crystal; space group; case; functional; remark; enthalpy of formation [eV per atom]
L21 TiCu2Al; -; -; SevenNet-0 (machine-learned potential); -; -0.3
Co2PtAl4; #160; R3m site ordering, fraction of unlike pairs = 75%; BEEF-vdW; doubtful: it includes the strain energy of another functional's geometry; -0.6
NiPdCu4Zn6; #139; -; PBEsol; -; -0.2
Ca2YSe3; #164; -; MACE-MPA-0 (machine-learned potential); -; -1.9
Sr4Se3; #166; -; BEEF-vdW; doubtful: it includes the strain energy of another functional's geometry; -1.8
C6H8N3S5Re; #2; -; rVV10; -; -0.2
TlZnSbBr6; #149; -; PBEsol; -; -0.8
MnCu2; #71; -; RPA@PBEsol; doubtful: it includes the strain energy of another functional's geometry; 0.0
TaNb6VC4; #156; -; r2SCAN; -; -0.6
Pt8Li; #139; -; LDA; -; -0.2
Mn2Fe2CoNi3; #69; -; HSE06; doubtful: it includes the strain energy of another functional's geometry; 0.1
CaCoAgSi2; I-4m2; -; PBEsol; -; -0.4